Calculated properties

trigonal La₆Cu₆O₁₇ (space group P312, trigonal) by DFT-r2SCAN -> states at the Fermi level per eV per atom of its element (La 5d) 0.014, states at the Fermi level per eV per atom of its element (La 4f) 0.009, states at the Fermi level per eV per atom of its element (Cu 3d) 0.28, states at the Fermi level per eV per atom of its element (O 2p) 0.12
trigonal Eu₂Co₂O₂SeS (space group P3m1, trigonal) by DFT-r2SCAN -> states at the Fermi level per eV per atom of its element (Eu 5d) 0.036, states at the Fermi level per eV per atom of its element (Eu 4f) 1.20, states at the Fermi level per eV per atom of its element (Co 3d) 0.13, states at the Fermi level per eV per atom of its element (O 2p) 0.027, states at the Fermi level per eV per atom of its element (Se 4p) 0.016, states at the Fermi level per eV per atom of its element (S 3p) 0.016
cubic Sc₂AgZn (space group Fm-3m, cubic) by DFT-r2SCAN -> states at the Fermi level per eV per atom of its element (Sc 3d) 0.98, states at the Fermi level per eV per atom of its element (Ag 4d) 0.087, states at the Fermi level per eV per atom of its element (Zn 3d) 0.011
orthorhombic YSc₃Rh (space group Pmmn, orthorhombic) by DFT-r2SCAN -> states at the Fermi level per eV per atom of its element (Y 4d) 0.99, states at the Fermi level per eV per atom of its element (Sc 3d) 0.91, states at the Fermi level per eV per atom of its element (Rh 4d) 0.26
Chevrel phase LuMo₆S₈ by DFT-r2SCAN -> states at the Fermi level per eV per atom of its element (Lu 5d) 0.12, states at the Fermi level per eV per atom of its element (Lu 4f) 0.001, states at the Fermi level per eV per atom of its element (Mo 4d) 0.63, states at the Fermi level per eV per atom of its element (S 3p) 0.17
tetragonal TiBe₁₂ (titanium dodecaberyllide) (space group I4/mmm, tetragonal) by DFT-r2SCAN -> states at the Fermi level per eV per atom of its element (Ti 3d) 0.90
monoclinic Ti₆C₂ON₃ (space group C2/m, monoclinic) by DFT-r2SCAN -> states at the Fermi level per eV per atom of its element (Ti 3d) 0.46, states at the Fermi level per eV per atom of its element (C 2p) 0.051, states at the Fermi level per eV per atom of its element (O 2p) 0.071, states at the Fermi level per eV per atom of its element (N 2p) 0.064
Ca3Ga2Sn4 (space group C2/m) by DFT-r2SCAN -> states at the Fermi level per eV per atom of its element (Ca 3d) 0.24, states at the Fermi level per eV per atom of its element (Ga 4s) 0.023, states at the Fermi level per eV per atom of its element (Ga 4p) 0.20, states at the Fermi level per eV per atom of its element (Sn 5s) 0.023, states at the Fermi level per eV per atom of its element (Sn 5p) 0.48